## amorphous Be1O0.61N0.26 on InGaSb2
DFT-r2SCAN results
remark: a learned potential made the glass; this method failed its lab check
insulator mass density ρ: 2.335 g/cm³
high-frequency dielectric constant of the insulator: 3.076

## Ni$_{2}$Si in contact with Si(111), with interfacial Te
DFT-r2SCAN results
γ$_{int}$: 1.04 J/m²

## La(111) on top of Ta-terminated TaN(10$\bar{1}$1) (tungsten carbide structure)
r2SCAN+rVV10 results
separation between the metal and substrate slabs: 2.40 angstrom

## AlN(10$\bar{1}$0) deposited on Cu(100)
r2SCAN+rVV10 results
remark: an idealized interface; this method failed its lab check
inverse interfacial capacitance density including ionic relaxation: -1.5 m²/F
ΔEOT (relaxed ions): -0.5 angstrom

## Pb(001) on top of HfGeO$_{4}$(112) (scheelite type)
r2SCAN+rVV10 with HSE06 band edges results
Schottky barrier to the conduction band: 2.84 eV

## SrMoO$_{4}$(001)/cubic ZnS(100) heterointerface
r2SCAN+rVV10 with HSE06 band edges results
valence band discontinuity ΔE$_{v}$ (positive if higher in the film): -2.92 eV
conduction band discontinuity ΔE$_{c}$ (positive if higher in the film): -1.15 eV

## Ti$_{2}$AlN(0001) on La$_{2}$TiO$_{5}$(001)
r2SCAN+rVV10 with HSE06 band edges results
remark: this method failed a lab check: a barrier's change between two metals on one substrate
Schottky barrier to the conduction band: 0.69 eV
Schottky barrier to the valence band: 4.41 eV

## VRh$_{3}$ in contact with Si(110)
r2SCAN with HSE06 band edges results
remark: this method failed its lab check
Schottky barrier to the conduction band: 0.67 eV
Schottky barrier to the valence band: 0.45 eV

## a-Hf$_{0.8}$P$_{0.2}$O$_{2.1}$ on a GaN substrate
DFT-r2SCAN results
remark: a learned potential made the glass
insulator mass density ρ: 6.860 g/cm³
high-frequency dielectric constant of the insulator: 3.369

## TiN(100) deposited on AlGaN$_{2}$(010) [wurtzite (10-10)]
r2SCAN+rVV10 results
remark: this method failed a lab check: work of separation
interfacial work of separation: 1.49 J/m²

## tetragonal BaTiO$_{3}$(100) deposited on CaHBr(001)
r2SCAN+rVV10 results
shortest interatomic distance across the interface: 3.00 angstrom

## monolayer BiOCl on HfN(100)
r2SCAN+rVV10 results
unrelaxed work of adhesion: 1.072 J/m²
sheet-to-surface distance: 2.696 angstrom
WF of the contact: 2.252 eV
VL shift on addition of the two-dimensional layer: 1.645 eV

## Mo(110) on Ga2O3(11−20) (corundum structure)
r2SCAN+rVV10 results
remark: this method failed a lab check: a work of adhesion's change between two substrates
interfacial work of separation: 2.62 J/m²
W$_{adh}$ (upper limit 2 × metal surface energy): 2.62 J/m²
wetting angle θ: 103 °

## SnS/MoS$_{2}$ vdW heterojunction
HSE06 with r2SCAN's spin-orbit shift results
computed energy gap of the bottom layer: 2.074 eV
computed energy gap of the top layer: 2.126 eV

## CuInSe$_{2}$(110)/CuBr(110) heterointerface
r2SCAN+rVV10 with HSE06 band edges results
remark: not checked against measurements
valence band discontinuity ΔE$_{v}$ (positive if higher in the film): 0.27 eV
conduction band discontinuity ΔE$_{c}$ (positive if higher in the film): -1.18 eV

## Ag(111) on top of HfO$_{2}$(210) (polar orthorhombic hafnia structure)
r2SCAN+rVV10 results
remark: this method failed a lab check: a work of adhesion's change between two substrates
interfacial work of separation: 0.88 J/m²
W$_{adh}$ (upper limit 2 × metal surface energy): 0.88 J/m²
wetting angle θ: 107 °

## crystalline Hf3ScN4 on amorphous Al2O3
DFT-r2SCAN results
remark: a learned potential made the glass
work function of the separated electrode: 2.441 eV
unrelaxed W$_{sep}$: 2.072 J/m²

## amorphous SiO$_{2}$/largely crystalline HfO$_{2}$ with a mixed oxide layer of 75% Gd and 25% V
DFT-r2SCAN results
remark: a learned potential made the glass
change in threshold voltage: -0.349 V
thickness increase: 2.868 angstrom
formation energy per cation from the crystalline oxide: -0.213 eV

## NiAl(110) on LaOCl(001) (matlockite structure)
r2SCAN+rVV10 results
remark: this method failed a lab check: a work of adhesion's change between two substrates
interfacial work of separation: 0.29 J/m²
W$_{adh}$ (upper limit 2 × metal surface energy): 0.29 J/m²
wetting angle θ: 149 °

## tetragonal YSi$_{2}$(001) deposited on LiCl(100)
r2SCAN+rVV10 results
shortest interatomic distance across the interface: 2.80 angstrom
dipole potential step across the interface: 0.85 eV

## P-3m1 Ag2F(10-10) on P213 ZrOS(100)
r2SCAN+rVV10 results
shortest interatomic distance across the interface: 2.05 angstrom
dipole potential step across the interface: -0.43 eV

## a-ZrO$_{2}$ with a largely disordered Tl$_{3}$Ni overlayer
DFT-r2SCAN results
remark: a learned potential made the glass; this method failed its lab check
EWF: 3.798 eV

## Ca2N on Si(111)
r2SCAN with HSE06 band edges results
remark: this method failed its lab check
Schottky barrier to the conduction band: 0.75 eV
Schottky barrier to the valence band: 0.37 eV

## a-Ti$_{0.8}$Mg$_{0.2}$O$_{1.8}$ on a 4H-SiC substrate
r2SCAN with hybrid band edges results
remark: a learned potential made the glass; this method failed a lab check: barrier for electrons
electron tunneling barrier: -0.355 eV

## NiGe in contact with AlGaAs$_{2}$(001)
r2SCAN with HSE06 band edges results
remark: this method failed a lab check: a barrier's change between two contacts on one III–V crystal; this method failed a lab check: a barrier's change between two nitrides or other such compounds on Si or Ge
Schottky barrier to the conduction band: 0.88 eV
Schottky barrier to the valence band: 0.86 eV

## MoSTe/PtSe$_{2}$ vdW heterojunction
r2SCAN+rVV10 with HSE06 band edges results
conduction band discontinuity ΔE$_{c}$ (positive if higher in the top layer): 0.655 eV

## R-3c TeO3(01-12) on I4/mmm Ca2ZnN2(001)
r2SCAN+rVV10 results
interfacial work of separation: 3.45 J/m²
shortest interatomic distance across the interface: 2.20 angstrom
dipole potential step across the interface: 5.96 eV

## junction between In$_{0.375}$Ga$_{0.625}$As$_{0.25}$P$_{0.75}$ and AlAs, (001) orientation, at the in-plane lattice constant of GaAs
HSE06 + spin-orbit coupling results
conduction band discontinuity ΔE$_{c}$ (positive if higher in the second layer): 0.022 eV
valence band discontinuity ΔE$_{v}$ (positive if higher in the first layer): 0.252 eV
computed energy gap of the first layer: 1.698 eV
computed energy gap of the second layer: 1.971 eV

## Cs$_{2}$S(001)/SrTiN$_{2}$(001) heterointerface
r2SCAN+rVV10 with HSE06 band edges results
valence band discontinuity ΔE$_{v}$ (positive if higher in the film): -0.89 eV
conduction band discontinuity ΔE$_{c}$ (positive if higher in the film): 0.41 eV

## ZrSi$_{2}$(001) on TiO$_{2}$(100) [P4$_{2}$/mnm]
r2SCAN+rVV10 with HSE06 band edges results
remark: this method failed a lab check: a barrier's change between two metals on one substrate
Schottky barrier to the conduction band: 0.47 eV
Schottky barrier to the valence band: 2.91 eV

## VN(100) deposited on AcH$_{2}$(110)
r2SCAN+rVV10 results
interfacial work of separation: 1.34 J/m²
shortest interatomic distance across the interface: 2.57 angstrom
work function of the film minus that of the substrate: 1.93 eV

## Ca0.5Pb0.5TiO3/Sr0.5Ca0.5TiO3 on SrTiO3(001)
a dielectric-dependent hybrid + spin-orbit coupling results
valence band discontinuity ΔE$_{v}$ (positive if higher in the first layer): 1.246 eV
computed energy gap of the first layer: 2.259 eV
computed energy gap of the second layer: 3.636 eV